DFT results

With optB88-vdW, we obtain for delta-tungsten mononitride (+4.5% uniaxial strain along [0001]) a N(E) within ~0.2 eV of E_F of 0.560 states/eV per atom, an average band velocity magnitude at E_F of 6.786 10⁵ m/s, an energy relative to the unstrained structure of 31.11 meV atom⁻¹ and a σ_uniaxial (tensile > 0) of 22.60 GPa.
Calculations on Mn2TiS6 in C2/m (at 2 GPa) with rev-vdW-DF2 yield a N(E) within ~0.2 eV of E_F of 0.375 states/eV per atom, a spin polarization near the Fermi level of -21.29 % and a max. atomic spin moment m_s of 2.564 μB.
With DFT-PBEsol, we obtain for Pt3IrW4 in Fmm2 (-1.6% uniaxial strain along [010]) a N(E) within ~0.2 eV of E_F of 0.541 states/eV per atom, an energy relative to the unstrained structure of 7.130 meV atom⁻¹ and a σ_uniaxial (tensile > 0) of -9.624 GPa.
Calculations on NiLuC2 in P4/nmm with DFT-PBEsol yield a N(E) within ~0.2 eV of E_F of 0.418 states/eV per atom, a polycrystalline shear modulus in the Voigt-Reuss-Hill approximation of 106.4 GPa, a Young's modulus (Voigt–Reuss–Hill average) of 270.2 GPa, an elastic stiffness coefficient c11 of 317.4 GPa, an elastic stiffness coefficient c12 of 150.6 GPa and an elastic stiffness coefficient c13 of 105.1 GPa.